Within rMS-RPBEl, the (0001) face of Mg2RuIn (No. 194) (t_film = 12.5 Å) is found to have a surface energy of 1.0 J/m2.
A W-on-Zr substitution in ZrTi2NiSi4 (No. 6) (site fraction 1/4) was studied in r2SCAN+rVV10 (remark: doubtful: the average over energy may be far from the value at the Fermi level itself, and can even change the other way), where its density of states within about 0.4 eV of the Fermi level equals 0.506 states/eV per atom.
Within HSE, the (11-20) surface of Ba2PdSe (R-3m) (6.8 Å film) is found to have a surface energy of 0.6 J/m2.
V3Cr (P4/mmm) was studied in HSE, where its calculated band gap equals 0.0 eV.
Within HISS, a Ni-on-Al substitution in YPt2Al3 (No. 191) (site fraction 1/18) is found to have a density of states within about 0.4 eV of the Fermi level of 0.308 states/eV per atom.
A neutral In-on-Ga antisite in La3In3Ga (No. 2) (28-site supercell, all Δμ = 0 relative to the elemental phases) was studied in GGA-PBEsol, where its defect formation energy equals 0.3 eV.
Within r2SCAN+rVV10, the (10-10) face of Ta2Co3Sn (No. 194) (t_film = 4.3 Å) is found to have a density of states within about 0.2 eV of the Fermi level of 0.991 states/eV per atom.
Within SCAN+rVV10, S substituting for O (next to 1 Mg and 2 Ni) in Mg2Ni3O8 (C2/m) (1 in 16) is found to have a net spin moment of the cell of 2 μB and a largest spin moment on one atom of 0.853 μB.
Within GGA-PBEsol, Ti4Ta2CoNi (No. 123) is found to have a density of states within about 0.4 eV of the Fermi level of 0.994 states/eV per atom and an energy of mixing from Ti2TaNi and Ti2TaCo in the P4/mmm structure of -1.766 meV/atom.
Within GGA-PBEsol, La2Ir2Al3 (No. 12) is found to have a bulk modulus of 106 GPa.
Within HSE, a Hf-on-Ti substitution in MgTi3N (No. 166) (site fraction 1/21) is found to have a density of states within about 0.4 eV of the Fermi level of 0.492 states/eV per atom.
Within HSE, a 2D form of Te2SeO7 is found to have a lattice constant a of 4.872 Å, a lattice constant b of 8.654 Å and a height between the outermost atoms of 9.538 Å.
Within WC, a Hf-on-Ga substitution in chalcopyrite CuGaSe2 (No. 122) (doped with 25% hafnium) (remark: doubtful) is found to have a net spin moment of the cell of 0.065 μB and a largest spin moment on one atom of 0.024 μB.
Within GGA-PBEsol, Zn2AlGa3Se8 (R-3m) is found to have a volume of 21 Å³/atom.
Within GGA-PBEsol, Ta substituting for Zr in ZrTiIr2Co2Zn2 (P-4m2) (1 in 4) is found to have a density of states within about 0.4 eV of the Fermi level of 0.459 states/eV per atom.
The (100) face of ordered Cd0.6Zn0.4S0.6Te0.4 (No. 119) (t_film = 6.3 Å) was studied in r²SCAN, where its surface energy equals 0.4 J/m2.
ordered PbS0.5Se0.5 (No. 129) was studied in HSE, where its energy of formation equals -0.6 eV/atom.
Fe8Co6MnNi (No. 69) was studied in MEAM (force field), where its bulk modulus equals 203 GPa.
Within r²SCAN, the (010) surface of Zn2SnAs3 (Cc) (12.2 Å film) is found to have a work function of 5.4 eV.
Cd2Hg2MgZn5Se10 (Pm) was studied in r2SCAN50, where its median energy of the optical transitions equals 8.557 eV.
A neutral Au-on-Y antisite (next to 4 Al and 3 Au) in Y4Au3Al (Pmm2) (32-atom cell, from the pure elements) was studied in MS0 (remark: doubtful: it includes the strain energy of another functional's geometry), where its defect formation energy equals 0.4 eV.
Within SevenNet-l3i5 (machine-learned potential), the (100) face of BaNi3Ga2 (No. 2) (t_film = 8.2 Å) (remark: doubtful) is found to have a surface energy of 0.7 J/m2.
Within AM05, a neutral missing Co atom (next to 4 Al and 4 Ga) in ordered CoGa0.25Al0.75 (No. 47) (32-atom host supercell) is found to have a density of states within about 0.4 eV of the Fermi level of 0.463 states/eV per atom.
Within r2SCAN+D4, a P-on-S substitution (next to 2 Hg and 4 Mg) in ordered Mg0.75Hg0.25S (No. 65) (site fraction 1/16) (remark: doubtful: the moment doesn't fit the electron count, so bands are partly filled on this k-mesh) is found to have a net spin moment of the cell of 0.556 μB and a largest spin moment on one atom of 0.119 μB.